Computed values

With r2SCAN on r2SCAN+rVV10 geometries, we obtain for an O atom (in CH4AlO; bonded to H and Al, and to Hf of the surface; accepting an H bond from O, donating an H bond to O) of the adsorbed product of the step O-AlMe2* + H2O → O-AlMe(OH)* + CH4 (earlier: AlMe3 monomer binds at O-H and loses Me as CH4) on amorphous HfO2 with a surface OH density of 6.7 nm⁻² (0.84 nm⁻² coverage) (remark: one small patch, and a learned potential made the glass; the product may have lower forms) an O Bader charge (ground state) of -1.47 e, a Bader charge on core-ionised O, counting the hole's positive charge of -0.88 e and a Bader electrons gained by the adsorbate upon core-hole creation (overestimates the charge transfer) of 0.21.
With r2SCAN, we obtain for the Li–Ag complex (Li_i–Ag_Zn) in wurtzite ZnO (P6_3mc, #186) (charge 0, atom: O with 3 Zn at 1.92 to 1.94 Å and 1 Ag at 2.16 Å, 2.2 Å from the defect) a net Bader charge on O in the ground state of -1.22 e and a defect-induced change in the Bader charge on oxygen of 0.05 e.
With r2SCAN, we obtain for the vacancy–Ti complex (V_Hf–Ti_Hf) in hafnon (HfSiO4) (q = -2) a net Bader charge of one oxygen atom located 1.2 Å from the centre of the defect of -1.31 e, a net Bader charge of one oxygen atom located 1.9 Å from the centre of the defect of -0.77 e, an O Bader charge averaged over 3 atoms located 2.6 Å from the center of the defect of -1.45 e, an O Bader charge averaged over 2 atoms located 2.8 Å from the center of the defect of -1.44 e, a net Bader charge of one oxygen atom located 3.1 Å from the centre of the defect of -1.45 e and a net Bader charge of one oxygen atom located 3.2 Å from the centre of the defect of -0.86 e.
With r2SCAN, we obtain for an Ag dopant on a Ga site in monoclinic Ga2O3 (defect charge -2, Ga site with CN = 6, host d(Ga–O) = 1.94–2.07 Å) a net Bader charge of one oxygen atom located 2.2 Å from the centre of the defect of -1.27 e, an O Bader charge averaged over 2 atoms located 2.3 Å from the center of the defect of -1.27 e, a net Bader charge of one oxygen atom located 2.4 Å from the centre of the defect of -1.29 e, an O Bader charge averaged over 2 atoms located 2.5 Å from the center of the defect of -1.29 e, a Ga Bader charge averaged over 2 atoms located 3.0 Å from the center of the defect of 1.88 e and a net Bader charge of one oxygen atom located 3.0 Å from the centre of the defect of -1.29 e.
Calculations on Y on Ge's site next to interstitial H in α-quartz GeO2 (P3121) (charge 0) with r2SCAN yield a net Bader charge of one oxygen atom located 1.1 Å from the centre of the defect of -1.31 e, a net Bader charge of one oxygen atom located 2.2 Å from the centre of the defect of -1.29 e, a net Bader charge of one germanium atom located 2.7 Å from the centre of the defect of 2.51 e, a net Bader charge of one oxygen atom located 2.8 Å from the centre of the defect of -1.31 e, a mean net Bader charge of 2 oxygen atoms located 3.1 Å from the center of the defect (algebraically lower of 2 site types there) of -1.29 e and a net Bader charge of one oxygen atom located 3.1 Å from the center of the defect, for the higher-valued of 2 kinds of site there of -1.25 e.
With r2SCAN on r2SCAN+rVV10 geometries, we obtain for a surface O atom (bonded to N of the adsorbate; 1.7 Å above the adsorbate-free surface's top heavy atom) beside reacted NF3 (split into NO (with O from the slab, on O) and 3 × F (on In)) on bare bixbyite In2O3(111) (coverage 0.56 per nm²) (remark: other products may be lower; less sure, as electrons probably drifted into a level that the hole pulls down) a Bader charge on core-ionised O, counting the hole's positive charge of -0.43 e.
Calculations on an O atom (in a molecule with no bond to the surface; bonded to C; accepting an H bond from O) of intact adsorbed tBuCOOH on silylated SiO2 (α-cristobalite, (101) face) with 2.4 –OSi(CH₃)₃ and 2.4 residual OH per nm² (0.61 nm⁻² coverage) with r2SCAN on r2SCAN+rVV10 geometries (remark: one of several forms of this termination; at best metastable, as a reacted form is lower) yield an O Bader charge (ground state) of -1.21 e, a Bader charge on core-ionised O, counting the hole's positive charge of -0.69 e and a Bader electrons gained by the adsorbate upon core-hole creation (overestimates the charge transfer) of 0.09.
With r2SCAN on r2SCAN+rVV10 geometries, we obtain for an O atom (in ClMoO2; bonded to Mo, and to 2 Ni of the surface) of reacted MoO2Cl2 (split into ClMoO2 (on Ni) and Cl (on Ni)) on bare Ni(111) slab (1.20 nm⁻² coverage) (remark: other products may be lower) an O Bader charge (ground state) of -0.96 e, a Bader charge on core-ionised O, counting the hole's positive charge of -0.69 e and a Bader electrons gained by the adsorbate upon core-hole creation (overestimates the charge transfer) of 0.84.
With r2SCAN, we obtain for the O–Na complex (O_F–Na_Ca) in cubic CaF2 (charge +2, atom: O with 3 F at 1.43 to 1.77 Å and 1 Na at 2.27 Å, part of the defect) (remark: HSE06 may give another structure) a net Bader charge on O in the ground state of 0.22 e.
Calculations on a surface O atom (bonded to 3 La, and to C of the adsorbate; 0.4 Å above the adsorbate-free surface's top heavy atom) beside intact adsorbed hexafluoroacetylacetone (enol) on hexagonal La2O3 with a bare (0001) surface (0.83 nm⁻² coverage) with r2SCAN on r2SCAN+rVV10 geometries (remark: a little less sure, as it converged slowly) yield a Bader charge on core-ionised O, counting the hole's positive charge of -0.76 e.
Calculations on a surface O atom (bonded to 2 Ta, and to Ti of the adsorbate; 3.2 Å below the adsorbate-free surface's top heavy atom) beside the adsorbed product of the step O-H* + O-Ti(NMe2)3* → (O)2Ti(NMe2)2* + HNMe2 (earlier: Ti(NMe2)4 binds at O-H and loses NMe2 as HNMe2) on amorphous Ta2O5 with a surface OH density of 4.7 nm⁻² (0.79 nm⁻² coverage) with r2SCAN on r2SCAN+rVV10 geometries (remark: one small patch, and a learned potential made the glass; the surface is metastable, as it has a lower form; the product may have lower forms) yield an O Bader charge (ground state) of -1.21 e and a Bader charge on core-ionised O, counting the hole's positive charge of -0.75 e.
With r2SCAN on r2SCAN+rVV10 geometries, we obtain for an O atom (bonded to H and Si, and to Cu of the surface) of intact adsorbed SiMe3(OH) on bare Cu(111) (coverage 1.14 per nm²) an O Bader charge (ground state) of -1.45 e, a Bader charge on core-ionised O, counting the hole's positive charge of -0.99 e and a Bader electrons gained by the adsorbate upon core-hole creation (overestimates the charge transfer) of 0.41.